Calculated properties

[harmonic transition-state theory on RPBE//rev-vdW-DF2] *CH3NHCH2 → *CH3NHCH + *H over Cu(111): log10 of the forward rate constant in s⁻¹ (200 °C) = 6.0, log10 of the forward rate constant in s⁻¹ (300 °C) = 7.4, log10 of the forward rate constant in s⁻¹ (400 °C) = 8.4, log10 of the backward rate constant in s⁻¹ (300 °C, per site at unit coverages) = 8.0
[harmonic transition-state theory on rev-vdW-DF2] the reaction CH3N(CH3)CH2CH2NCH3* → CH3NCH2CHN(CH3)CH3* + H* on Ni/Si-terminated NiSi(111) (remark: this method missed its lab check on barriers): log10 of the forward rate constant in s⁻¹ (200 °C) = 0.6, log10 of the forward rate constant in s⁻¹ (300 °C) = 2.7, log10 of the forward rate constant in s⁻¹ (400 °C) = 4.2, log10 of the backward rate constant in s⁻¹ (300 °C, per site at unit coverages) = -1.6